Calculated properties

Task: estimate the r²SCAN with HSE06 band edges + a polaron self-interaction correction result for substitutional Nb on the Zn site in zinc monoxide (remark: an unsure finite-size correction).
Answer: zero-phonon line (ZPL) for hole capture at q = +2 1.89 eV, E_rel (h⁺ capture at q = +2) 0.95 eV, average phonon energy for hole capture in charge state +2 70 meV, lower-bound Huang-Rhys factor for capture of a hole by the defect with charge +2 13.7, classical barrier ΔE_b for non-radiative hole capture in the +2 charge state 0.23 eV and full width at half maximum of the emission band at room temperature for hole capture at charge +2 0.65 eV

Task: estimate the r²SCAN on HSE06 geometries result for substitutional Fe on the Zr site in m-zirconium(IV) oxide (charge +1, spin 5/2, about C1 symmetry).
Answer: total net spin on iron atoms 3.47 electrons, total net spin on oxygen atoms 1.53 electrons and total net spin on zirconium atoms 0.00 electrons